First-principles data

| Compound | Space group | Case | Method | Remark | Result |
|---|---|---|---|---|---|
| CoNiGeSi | Pmc21 | - | GGA-PBE | - | longest distance from Si to its first shell of neighbours 2.739 Å |
| TaWCSi | C2/m | (001) plane strained biaxially by -1.2% | GGA-PBEsol | - | longest distance from Si to its first shell of neighbours 2.625 Å; strain normal to the (001) plane 0.767 % |
| Mn2SiTeO7 | Cm | (001) plane strained biaxially by -2.4% | GGA-PBEsol | - | longest distance from Si to its first shell of neighbours 1.853 Å; strain normal to the (001) plane 1.299 % |
| Li4Mg2SiSn | Cmm2 | - | GGA-PBEsol | - | longest distance from Si to its first shell of neighbours 3.434 Å |
| ZrTaSiGe | Pmm2 | under 8 GPa pressure | GGA-PBE | - | longest distance from Si to its first shell of neighbours 3.110 Å; change in volume -5.399 % |
| ordered Ge0.25Si0.75O2 | C2 | (001) plane strained biaxially by +4.5% | GGA-PBE | - | longest distance from Si to its first shell of neighbours 1.650 Å; strain normal to the (001) plane 0.093 % |
| ordered CoNiGe0.5Si1.5 | Pm | uniaxially strained by -2% along [001] | GGA-PBEsol | - | longest distance from Si to its first shell of neighbours 2.683 Å; mean transverse strain 0.780 % |
| Ta2NbSi6 | C222 | (100) plane strained biaxially by -1.6% | GGA-PBE | - | longest distance from Si to its first shell of neighbours 2.853 Å; strain normal to the (100) plane 0.689 % |
| FeB-type TiSi | - | uniaxially strained by +1.5% along [001] | GGA-PBE | - | longest distance from Si to its first shell of neighbours 2.781 Å; mean transverse strain -0.316 % |
| WGeSi | Ibam | uniaxially strained by +2.4% along [010] | r2SCAN meta-GGA | - | longest distance from Si to its first shell of neighbours 2.779 Å; mean transverse strain -0.295 % |
| Si4GeC3 | Cm | uniaxially strained by -0.75% along [010] | GGA-PBE | - | longest distance from Si to its first shell of neighbours 2.120 Å; mean transverse strain 0.113 % |
| ordered Ge0.5Si0.5O2 | C222_1 | uniaxially strained by +1% along [001] | GGA-PBE | doubtful | longest distance from Si to its first shell of neighbours 1.637 Å |
| ScSi2NbTe8 | Cm | -1.5% uniaxial strain along [010] | GGA-PBEsol | - | longest distance from Si to its first shell of neighbours 2.728 Å |
| CoPdNi2Si8 | Cm | under 6 GPa pressure | r2SCAN meta-GGA | - | longest distance from Si to its first shell of neighbours 2.912 Å; change in volume -3.298 % |
| CuGaSiO4 | Cc | -0.5% biaxial strain in the (001) plane | r2SCAN meta-GGA | - | longest distance from Si to its first shell of neighbours 1.688 Å; strain normal to the (001) plane 0.329 % |
| ordered Sn0.125Si0.875 | Pm | (100) plane strained biaxially by +0.75% | GGA-PBE | - | longest distance from Si to its first shell of neighbours 2.596 Å; strain normal to the (100) plane -0.236 % |
| Cr2SiO4 | Fddd | uniaxially strained by -3% along [001] | GGA-PBE | - | longest distance from Si to its first shell of neighbours 1.646 Å; mean transverse strain 1.750 % |
| Si2GeO6 | C222 | uniaxially strained by -2% along [100] | GGA-PBEsol | - | longest distance from Si to its first shell of neighbours 1.620 Å; mean transverse strain 0.702 % |
| ordered Sn0.5Si2.5C | Cm | (001) plane strained biaxially by -1.5% | r2SCAN meta-GGA | - | longest distance from Si to its first shell of neighbours 2.329 Å; strain normal to the (001) plane 0.983 % |
| Sn2GeSiO8 | Cmm2 | -3.6% biaxial strain in the (010) plane | GGA-PBEsol | - | longest distance from Si to its first shell of neighbours 1.877 Å; strain normal to the (010) plane 1.445 % |
| HfTaNb2Si4 | Pmmm | under 20 GPa pressure | GGA-PBE | - | longest distance from Si to its first shell of neighbours 2.923 Å; change in volume -9.990 % |
| GeSi2 | Imm2 | - | GGA-PBEsol | - | longest distance from Si to its first shell of neighbours 2.408 Å |
| YLuSi2O7 | C2 | (001) plane strained biaxially by -0.75% | GGA-PBE | - | longest distance from Si to its first shell of neighbours 1.648 Å; strain normal to the (001) plane 0.817 % |
| ordered Sn0.5Si2Ge1.5C | Cm | uniaxially strained by -2% along [001] | GGA-PBEsol | - | longest distance from Si to its first shell of neighbours 2.070 Å; mean transverse strain 0.362 % |